formula; space group; system; theory; remark; result
CrMoO3; R-3c; -; PBEsol+SOC; -; magnetic moment 0.77 μB/atom
Ge2MnRuSc; I-4m2; fixed YMnRuGe2 cell; PBEsol+DMFT; -; "largest lasting moment of a d shell in the paramagnet 2.856 μB; largest instantaneous moment of a d shell 3.166 μB"
LiTaTe2; P6_3/mmc; -; DFT (PBEsol); -; "hole mass (harmonic mean over directions) 0.904 m_e; shear modulus (Hill average) 37.25 GPa; Young's modulus (Hill average) 91.98 GPa; elastic constant C11 120.0 GPa; elastic constant C12 29.40 GPa"
B2MgMn2; I4/mmm; -; HSE06 hybrid DFT; doubtful: it relaxed to a cell whose proportions differ from the given one's by over 8%; magnetic moment 1.48 μB/atom
C6H6F8O6; C2/c; pressure: 1 GPa; HSE06+D3(BJ); -; calculated band gap 6.52 eV
S6SeSn2Ta2Te; Cm; -; DFT (PBEsol); -; density of states within about 0.4 eV of the Fermi level 0.313 states/eV per atom
tristrontium dinitride; C2/m; -; r2SCAN meta-GGA; -; mean distance from the Sr site to its first shell of neighbours 2.714 Å
CaIrLaZn; Amm2; -; HSE06 hybrid DFT; -; "transverse speed of sound in a polycrystal 1.859 km/s; elastic Debye temperature 211.9 K"